BaSr₂Ca₃Mg₆ (C2/m) | DFT-PBEsol | E_form: -0.06 eV atom⁻¹
Cr₃VCN (Imm2) | MACE-MPA-0 (machine-learned potential) (remark: without LO-TO splitting) | highest-frequency Γ mode without LO–TO splitting: 636 cm-1
AuInSn (P6₃mc) | DFT (r2SCAN) | ρλ along the c-axis: 11.42 10⁻¹⁶ Ω m² | energy relative to the F4̄3m phase: 63.02 meV/atom
CsErTe₂ (R3̄m) | PBEsol+SOC (remark: not the ground state) | magnetic moment: 0.65 μB/atom